{"compound": "tetragonal YScCu", "space_group": "P4/nmm", "system": "(100) facet, 11.1 Å slab", "method": "LDA", "work function [eV]": 3.19}
{"compound": "Mg2ScSn3", "system": "(100) film, about 9 Å thick ({110} on the underlying tetragonal axes), with Zn for the outermost Mg", "method": "HISS", "work function [eV]": 4.17}
{"compound": "orthorhombic AuSnSb2", "space_group": "Cmmm", "system": "(100) facet, 5.9 Å slab", "method": "LDA", "work function [eV]": 3.75}
{"compound": "tetragonal BaCa4Zn", "space_group": "P4/mmm", "system": "(110) facet, 5.4 Å slab", "method": "PBEsol", "work function [eV]": 2.68}
{"compound": "hexagonal MgZnIn", "space_group": "P-6m2", "system": "(11-20) facet, 13.9 Å slab", "method": "r2SCAN+SOC", "work function [eV]": 4.13}
{"compound": "Rh4NiIn5", "space_group": "P4/mmm", "system": "(110) surface, 4.4 Å film", "method": "r2SCAN+rVV10", "work function [eV]": 4.59}
{"compound": "cubic CoSeS", "space_group": "P213", "system": "(001) facet, 8.3 Å slab", "method": "PBEsol", "work function [eV]": 4.80}
{"compound": "hexagonal TaAl", "space_group": "P63/mmc", "system": "(11-20) facet, 8.7 Å slab", "method": "PBEsol", "work function [eV]": 3.82}
{"compound": "La2Sb", "space_group": "Pnma", "system": "(010) surface, 10.1 Å film", "method": "HSE06", "work function [eV]": 2.99}
{"compound": "orthorhombic TiV3", "space_group": "Cmcm", "system": "(010) facet, 8.6 Å slab", "method": "LDA", "work function [eV]": 4.87}
{"compound": "Ca2PtP", "system": "slab model of the (010) surface, about 9 Å thick, orientation given in the ordered crystal's axes, with barium in place of the outermost calcium", "method": "vdW-DF3-opt1", "work function [eV]": 2.69}
{"compound": "monoclinic PtPdTe4", "space_group": "C2/m", "system": "(110) facet, 4.0 Å slab", "method": "HISS", "work function [eV]": 4.71}